Computed values

gas-phase reaction SiH2(NMe2)2 + H2O → SiH2(NMe2)(OH) + HNMe2 by transition-state theory on ωB97M(2)//PBE0-D3(BJ) (remark: not checked against measurements; the barrier from the reactants' complex may be much higher) => log10 of the pseudo-first-order rate constant in s⁻¹ at 100 Pa of co-reactant and 200 °C -5.4, log10 of the pseudo-first-order rate constant in s⁻¹ at 100 Pa of co-reactant and 300 °C -4.1, log10 of the pseudo-first-order rate constant in s⁻¹ at 100 Pa of co-reactant and 400 °C -3.1
gas-phase dissociative ionization e⁻ + B(NHMe)3 → B(NHMe)2 + NHMe⁺ (rearranged) + 2 e⁻ by ωB97M-V//ωB97X-D3(BJ) (remark: not checked against measurements) => thermochemical threshold at 0 K 11.08 eV
gaseous Ru(PF3)2, name: bis(trifluorophosphine)ruthenium by ωB97X-D3(BJ) (remark: a ground state's spin is unsure) => central atom–ligand distance d(Ru–P) 2.156 Å, angle P-Ru-P 96 deg
H2O* + I* -> HI* + OH* on Al/Ir-terminated IrAl (110) by rev-vdW-DF2 (remark: not checked against measurements) => reaction energy for separately adsorbed reactants and products 1.20 eV
(Mg, Hf)-codoped GaN in the rocksalt structure (8.33% and 8.33% of cation sites, respectively), stress-free, one quasi-random Ga40Mg4Hf4N48 cell by r2SCAN+rVV10 (remark: not checked against measurements) => lattice parameter a 4.258 Å
(301)[010] symmetric tilt grain boundary in θ-CuAl2 by r2SCAN => r_void,max (void center to nearest nucleus) 2.00 Å
amorphous In-Zn oxide (In:Zn = 1:3), O atom (neighbours Zn at 1.99 Å (which has 4 O), Zn at 2.04 Å (5 O), Zn at 2.05 Å (5 O), In at 2.14 Å (5 O); 3.56 Å from the defect) at an O vacancy (charge 0; the missing O was bonded to 2 In and 2 Zn; nearest metals In at 1.7 Å, Zn at 2.3 Å, In at 2.5 Å, Zn at 2.6 Å and Zn at 3.1 Å) by r2SCAN with a full core hole (remark: such values missed their lab check; a learned potential made the glass; it may ionize in a larger cell; includes a lasting rearrangement of the glass) => O K-edge XAS onset shift vs. the same atom in the defect-free structure -0.28 eV, defect-induced shift of the same atom's O K-edge absorption centroid 0.13 eV
IrSi (Pnma), interstitial C, under 1 bar each of CH4 and H2, if no compound forms by PBEsol on rescaled r2SCAN geometries (remark: not checked against measurements) => log10 of the carbon solubility (atoms per host atom) at 100 °C -42.3, log10 of the carbon solubility (atoms per host atom) at 400 °C -21.2, log10 of the carbon solubility (atoms per host atom) at 800 °C -11.2
gaseous SnH3, name: tin trihydride by ωB97M-V//ωB97X-D3(BJ) (remark: not checked against measurements) => ionization energy without geometry relaxation 8.34 eV, adiabatic IP 7.56 eV, EA_vert 1.29 eV, adiabatic electron affinity 1.86 eV, anion VDE 2.30 eV
Fd-3m Ge with [N_Ge] = 1.4×10²¹ cm⁻³ (3.12% of lattice sites), periodic array of neutral dopants, at the undoped r2SCAN lattice, no spin-orbit coupling, conduction band edge taken at L by HSE06 on r2SCAN geometries (remark: not checked against measurements; its carriers are neither clearly free nor bound) => computed mean height above the valence band edge of the impurity band in the forbidden gap 0.62 eV, computed energy of the in-gap impurity band bottom with respect to the valence band edge -0.17 eV, computed E_top − E_VBM for the impurity band in the gap 0.85 eV, fractional occupation of the impurity band in the band gap 50 %, in-gap IB weight on N 11 %, contribution from the neighbours of N to the impurity band in the band gap 33 %
non-crystalline In–Ga–Zn oxide with [In]:[Ga]:[Zn] = 2:1:2, Zn atom (bonded to 4 O; 3.79 Å from the defect) at an O vacancy holding two H (charge +2; as one H on metal and a hydroxyl; the missing O was bonded to 3 In and 1 Ga; nearest metals Ga at 1.8 Å, In at 2.3 Å, In at 2.5 Å, In at 2.5 Å and Ga at 3.6 Å) by r2SCAN (remark: such values missed their lab check; a learned potential made the glass) => nuclear quadrupole coupling constant C_Q of ⁶⁷Zn 8.6 MHz, EFG asymmetry parameter η 0.79
substitutional Ti on Ni sites at the (110) twin boundary of MnP-type NiSi, substituting for Ni 2.9 Å from the boundary plane, one solute atom per 0.68 nm² by r2SCAN (remark: not checked against measurements) => segregation energy relative to a substitutional site in bulk NiSi (negative = favorable segregation) -0.44 eV
a parallel bilayer of WS2 on MoS2 in AbA CaC stacking, sites lettered from the bottom, anions in capitals, strained to a common lattice, doped by two symmetric gates, carriers at 300 K, atoms held fixed by LDA (remark: not checked against measurements) => electronic free-energy difference ΔF from the AbA BcB configuration at 3×10¹³ holes/cm² -1.42 meV per unit cell, electronic free-energy difference ΔF from the AbA BcB configuration at 1×10¹³ holes/cm² -1.50 meV per unit cell, electronic free-energy difference ΔF from the AbA BcB configuration at 0.3×10¹³ holes/cm² -1.53 meV per unit cell, electronic free energy relative to AbA BcB stacking with no carriers -1.54 meV per unit cell, electronic free energy vs. AbA BcB stacking at 0.3×10¹³ e⁻/cm² -1.41 meV per unit cell, electronic free energy vs. AbA BcB stacking at 1×10¹³ e⁻/cm² -1.14 meV per unit cell
the aqueous cleavage of the Ge-Si bond of Ge(SiH3)2F-SiH3 (a cluster model of SiGe) by HF2⁻, 3 further explicit waters, etchant at 1 mol/L, direct path with no adduct by ωB97M-V/SMD//B3LYP-D4 (remark: this method missed its lab check) => free energy of the pre-reaction complex with respect to the isolated reactants at 25 °C 16.3 kJ/mol, Gibbs energy of the transition state relative to the separated reactants (Ge-F forms, Si-F forms, Ge-Si breaks and H transfer, 25 °C) 143.3 kJ/mol, relative free energy of the product complex (PC) at 25 °C, with the sum of the isolated reactants set to zero -16.2 kJ/mol
3C-carborundum, point defect As_i, charge +1, 2 unpaired electrons, no free-carrier scattering, 1e20 defects/cm³ by r2SCAN + T-matrix and Boltzmann transport (remark: this method missed its lab check on dopants that give free carriers; the defect's scattering is probably a little low; leaves out scattering by the defect's spin or reorientation; may not be converged in the phonon mesh) => 200 K lattice thermal conductivity 213 W/(m K), 400 K lattice thermal conductivity 132 W/(m K), 600 K lattice thermal conductivity 98.9 W/(m K)
rutile germanium oxide, Ge-vacancy-assisted migration of Ge-site Ti, path: the lowest for long-range travel along one line, charge -4 by r2SCAN (remark: a rival form or path lies close; not checked against measurements) => minimum eigenvalue of ΔP_ij = P_ij(saddle) − ⟨P_ij(ground state)⟩, averaged over orientations, P being the elastic dipole tensor (positive for expansion) -5.2 eV, intermediate principal value of the saddle-point elastic dipole tensor relative to the orientation-averaged ground state (positive = expansive) 0.8 eV, maximum eigenvalue of the elastic dipole difference P_saddle − ⟨P_gs⟩, with ⟨ ⟩ the average over orientations (positive = expansive) 18.0 eV
gas-phase dissociative ionization e⁻ + EtNH2 → CH2NH2⁺ + CH3 + 2 e⁻, parent molecule: ethylamine by r2SCAN-D4//ωB97X-D3(BJ) => thermochemical threshold at 0 K 9.58 eV
Al(CH3)3 on Ru(10-15) by rev-vdW-DF2 (remark: some starts fell apart, so it may be short-lived) => minimum adsorbate–surface Al–Ru distance 2.51 Å, minimum adsorbate–surface C–Ru distance 2.18 Å, maximum Al–C bond distance in the adsorbate 2.33 Å
a-InGaZnO4 at a low density of 4.75 g/cm³, O atom (bonded to 1 In, 1 Ga and 1 Zn; 3.97 Å from the defect) at an O vacancy holding two H (charge 0; as two H on metals; the missing O was bonded to 1 Ga and 2 Zn; nearest metals Ga at 1.8 Å, Zn at 2.0 Å, Zn at 2.8 Å, In at 2.9 Å and Ga at 3.7 Å) by r2SCAN (remark: such values missed their lab check; a learned potential made the glass) => C_Q(¹⁷O) 3.53 MHz, EFG asymmetry parameter η 0.86
monoclinic hafnium dioxide, point defect Ag_Hf, net spin 1 μB at charge -2 and 0 μB at charge -3 by HISS => ΔQ (-2/-3) 4.45 amu^½ Å, largest single-atom relaxation between charge states -2 and -3 0.38 Å
amorphous In-Ga oxide (In:Ga = 1:1), Ga atom (bonded to 4 O; 3.60 Å from the defect) at an O vacancy holding one H (charge -1; as H on metal; the missing O was bonded to 3 In and 1 Ga; nearest metals In at 2.0 Å, Ga at 2.1 Å, In at 2.2 Å, In at 2.4 Å and Ga at 3.2 Å) by LAK on r2SCAN geometries (remark: such values missed their lab check; a learned potential made the glass; it may ionize in a larger cell; metals trap two of the electrons, and in HSE06 such forms are almost never as stable as charge +1) => ⁷¹Ga quadrupole coupling C_Q (eQV_zz/h) 18.6 MHz
Langmuir-Hinshelwood step hfac* + H2O2* → Hhfac* + OOH* on Ir(111), Hhfac: hexafluoroacetylacetone (enol), hfac: hexafluoroacetylacetonate by harmonic transition-state theory on RPBE//rev-vdW-DF2 => log10(k_rev/s⁻¹) at 300 °C, per site at unit coverages 12.8
gaseous InMe2(iBu), name: isobutyldimethylindium by ωB97M-V//ωB97X-D3(BJ) => E(cation, optimized) − E(cation, neutral geometry) -1.02 eV
surface reaction CoCl2* + SiI3* ⟶ CoCl* + SiClI3* on the Si-terminated CoSi2(111) slab by optB88-vdW//rev-vdW-DF2 (remark: the same calculation in rev-vdW-DF2 missed its lab check; further bonds break past the saddle) => energy barrier measured from the isolated adsorbed reactants 0.82 eV
cyclo-CH2CH2CH2CH2CHCH adsorbed on the N/Ti-terminated TiN(100) surface by r2SCAN+rVV10//rev-vdW-DF2 (remark: the same calculation in rev-vdW-DF2 missed its lab check) => binding energy to the surface (negative if bound) -0.80 eV, formation energy ΔE_f with respect to gaseous CH4 and H2 5.11 eV
non-crystalline In–Ga–Zn oxide with [In]:[Ga]:[Zn] = 1:1:2, Ga atom (bonded to 4 O; 3.58 Å from the defect) at an O vacancy (charge 0; the missing O was bonded to 1 In and 3 Zn; nearest metals In at 1.6 Å, Zn at 1.8 Å, Zn at 2.3 Å, Zn at 2.4 Å and Ga at 3.6 Å) by LAK on r2SCAN geometries (remark: such values missed their lab check; a learned potential made the glass) => ⁷¹Ga quadrupole coupling C_Q (eQV_zz/h) -17.6 MHz
non-crystalline In–Ga–Zn oxide with [In]:[Ga]:[Zn] = 4:1:1, H on metal at interstitial H (charge -1) by r2SCAN (remark: such values missed their lab check, which had only other elements; a learned potential made the glass; some sites aren't minima in HSE06; some sites include a lasting rearrangement of the glass; most sites probably have a lower form) => size of the quadrupole coupling C_Q of ²H (mean over the 4 sites where it's bonded to 1 In and 1 Zn) 0.060 MHz
w-GaN:Sc with Sc at 8.33% of cation sites, stress-free, one quasi-random Ga44Sc4N48 cell by HSE06 (remark: not checked against measurements) => thickness coupling coefficient kt² 2.7 %
OH-functionalized amorphous SiO2 at 4.1 OH/nm², etch step (*O)2Si(OH)2 + H2O(g) + H2O(g) → (*O)Si(OH)3 + *OH + H2O(g) (H2O breaking the Si-O back bond, with a second H2O as the proton's relay; once the site has reacted with 1 H2O), at the Si that starts bonded to O at 1.61, O at 1.63, O at 1.63 and O at 1.63 Å, whose 1.63 Å bond breaks, 1.45 nm² cell by r2SCAN+rVV10 (remark: one patch of a glass that a learned potential made; one site of one small amorphous model; the surface is metastable, as it has a lower form) => slab HOMO energy vs. vacuum before the reaction step -8.05 eV, lowest unoccupied orbital energy of the initial slab on the absolute vacuum scale -1.76 eV, difference in outward supercell dipole between the transition state and the starting surface (TS minus surface) -0.10 e Å
Si(100)-(2×1):H, one H per surface dimer atom, reaction Si-H* + AlMe2(OiPr) → Si-AlMe(OiPr)* + CH4 (ligand exchange on a hydrogen-ended surface), 1.18 nm² cell by HSE06-D3(BJ)//r2SCAN+rVV10 (remark: not checked against measurements) => ΔE_ads before reaction (negative if bound) -0.67 eV, E(separated products) − E(separated reactants) -0.97 eV, energy of reaction from isolated reactants to adsorbed products, before any product desorbs -1.19 eV, desorption energy of the gas-phase product 0.22 eV
Cl_O in orthorhombic Hf0.5Zr0.5O2 between TiN(111) electrodes with 5.6 extra O per nm², 7.3 Å from the electrode's outer plane at interface 1, in the orthorhombic Hf0.5Zr0.5O2, at a site bonded to 2 Hf + 1 Zr, 6.3×10¹³ per cm² by HSE06 (remark: one site in one model; includes a false magnetism of the electrode; far spins add noise; not checked against measurements) => E_form (E_F = electrode Fermi level, μ referenced to molecular Cl2 and O2) 5.66 eV
Si0.75Ge0.25(110)/SiO2 heterostructure with the Si0.75Ge0.25 epitaxially strained to Si, added O atom (bonded to 2 Si at 1.61 to 1.62 Å with an angle of 136°; 0.3 Å into the Si0.75Ge0.25 from the interface) at interstitial O (charge 0; 0.3 Å into the Si0.75Ge0.25 from the interface) in a stack by PBEsol ΔSCF on HSE06 geometries (remark: atoms' shifts narrowly missed their lab check; one small model of the interface; includes this model's interface dipole) => ΔE_B(O 1s) referenced to the average line position inside the a-SiO2 layer without the defect -1.15 eV, oxygen 1s chemical shift excluding final-state screening, referred to the average photoemission line inside the amorphous SiO2 film without the defect 0.08 eV, final-state contribution to the O 1s core-level shift relative to the mean line inside defect-free amorphous SiO2 -1.23 eV